Q: What does r2SCAN, from the Fermi surface give for HfTi3N [Pmn2_1]?
A: The average Drude plasma frequency is 1.91 eV.

Q: What does DFT-r2SCAN give for SiTe2 (silicon ditelluride) [Fdd2] (temperature: 300)?
A: The r2SCAN-BTE phonon thermal conductivity at 300 K, maximised over all directions is 0.38 W/m·K, the κL (avg., isotopically pure, 300 K, r2SCAN-BTE) is 0.31 W/m·K, the four-phonon scattering rate of heat-carrying phonons normalized to their total rate at 300 K (Boltzmann equation, r2SCAN functional) is 26.8 %, the cutoff MFP giving half of the total lattice thermal conductivity at 300 K by the BTE with the r2SCAN meta-GGA is 3.4 nm, the lattice contribution to the thermal conductivity along a at 300 K (Boltzmann transport, r2SCAN functional) is 0.38 W/m·K and the b-axis lattice thermal conductivity at 300 K from the Boltzmann transport equation with r2SCAN is 0.31 W/m·K.

Task: estimate the DFT-r2SCAN result for Sc3HfSi4O13N [C2/m].
Answer: incompressibility 178 GPa

Q: What does DFT-HSE06 give for Ru4Ga4Ge4Si [Cmce]?
A: The theoretical direct band gap is 0.48 eV.

Q: What does r2SCAN with the coupling to phonons give for Y5In2O2 [Imma]?
A: The Sommerfeld coefficient γ (r2SCAN, SOC-corrected where applicable) is 12.27 mJ/(mol K²).

Task: estimate the r2SCAN+U result for TlCuO [C2/c].
Answer: ΔHf -0.62 eV per atom

Task: estimate the Boltzmann equation in PET-MAD, on a structure that the potential relaxed and DFT didn't result for MgSe [P63/mmc] (temperature: 300).
Answer: Tr(κL)/3 at 300 K (BTE, ML interatomic potential) 5.48 W/m·K, phonon thermal conductivity in the direction of highest conductivity at 300 K from Boltzmann transport calculations with an ML potential 6.75 W/m·K, phonon thermal conductivity κph in the direction where it is lowest, from the Boltzmann equation with an ML potential at 300 K 4.85 W/m·K, κL anisotropy (max/min) at 300 K from the phonon BTE with an ML potential 1.39, MLIP-BTE average κ_lat at 300 K with no isotope scattering 5.67 W/m·K and average phonon linewidth-to-frequency ratio at 300 K from the Boltzmann transport equation with a machine-learned interatomic potential 2.69 %

Q: What does Boltzmann equation in the hybrid HSE06 give for BaSnF6 (barium hexafluorostannate) [R-3] (temperature: 300)?
A: The HSE06 lattice thermal conductivity κ_lat at 300 K, averaged over x, y and z is 1.01 W/m·K, the lowest principal lattice thermal conductivity (LTC) at 300 K from an HSE06 phonon BTE calculation is 0.98 W/m·K, the lattice thermal conductivity anisotropy ratio κ_max/κ_min at 300 K (BTE, HSE06) is 1.11, the average phonon broadening relative to mode frequency at 300 K from the BTE with the HSE06 hybrid functional is 7.69 % and the off-diagonal share of the lattice thermal conductivity at 300 K in an HSE06 BTE calculation is 29.53 %.

Q: What does DFT-HSE06 give for CoBiSb2 [Immm]?
A: The theoretical direct band gap is 0.24 eV.

Q: What does DFT-r2SCAN give for BaCaSiO3(CN2) [Cc]?
A: The V/N is 15.8 Å³/atom.

Task: estimate the DFT-r2SCAN result for TlSn4 [R-3m].
Answer: ΔHf 0.10 eV per atom

Q: What does r2SCAN+rVV10 give for Cs2Te [Pnma]?
A: The incompressibility is 9 GPa.

Task: estimate the DFT-r2SCAN result for the (110) surface of Lu5Zr3Co16 [P-4m2].
Answer: electron work function 3.50 eV

Task: estimate the r2SCAN+D4 result for PtGa2V2Te7 [R3m].
Answer: net magnetization 0.00 μB per atom

Q: What does DFT-HSE06 give for CdGe8S [R3m]?
A: The theoretical energy band gap is 0.46 eV.

Q: What does DFT-r2SCAN give for Ir2Ga3 [Pbcn]?
A: The Fermi velocity (RMS average) is 3.50 10⁵ m/s.

Task: estimate the DFT-r2SCAN result for Ti3Be2Ge2 [Immm] (spin-orbit: if heavy).
Answer: line resistivity at 8 nm linewidth and 300 K (square cross-section, r2SCAN with any spin-orbit coupling correction) 40.0 μΩ-cm

Q: What does r2SCAN0 give for K2HoF5 [Pnma]?
A: The V/N is 15.6 Å³/atom.

Q: What does DFT-r2SCAN give for Sc5MgB4N4 [R-3m] (spin-orbit: if heavy)?
A: The line resistivity at 8 nm linewidth and 300 K (square cross-section, r2SCAN with any spin-orbit coupling correction) is 45.4 μΩ-cm.

Q: What does DFT-r2SCAN give for Al6As4O15 [P-1]?
A: The ρ_calc is 3.61 g/cm3, the energy relative to the most stable decomposition products is 30 meV per atom and the cohesive energy per atom is 5.50 eV per atom.

Q: What does Boltzmann equation in r2SCAN, with Ag's mass set to 63.5 give for Ag2MgGeTe4 [I-42m] (temperature: 300, mass of: Ag, mass: 63.5)?
A: The Tr(κph)/3 at T = 300 K from the phonon Boltzmann equation at the r2SCAN level, with one atomic species assigned a different mass is 1.44 W/m·K, the phonon thermal conductivity κph in the highest-κ direction at 300 K, from the Boltzmann equation with r2SCAN and a modified mass for one element is 1.58 W/m·K, the lattice thermal conductivity along the least conductive direction at 300 K (BTE, r2SCAN, one element's atomic mass modified) is 1.15 W/m·K, the r2SCAN-BTE phonon thermal conductivity anisotropy factor (highest/lowest direction) at 300 K after changing the atomic mass of one element is 1.37, the mean phonon thermal conductivity of the isotopically pure crystal at 300 K from the Boltzmann transport equation in r2SCAN, with the mass of one element altered is 1.46 W/m·K and the mean relative phonon linewidth at 300 K (BTE, r2SCAN, one element's mass changed) is 3.16 %.

Task: estimate the DFT-HSE06 result for BeAl2CSe2 [I-4m2].
Answer: theoretical energy band gap 1.74 eV

Task: estimate the DFT-HSE06 result for K2B2S5 [Pbcn].
Answer: theoretical direct band gap 3.69 eV, ρ_calc 1.44 g/cm3 and energy relative to the most stable decomposition products 9 meV per atom

Task: estimate the DFT-r2SCAN result for ScO [Fm-3m].
Answer: incompressibility 193 GPa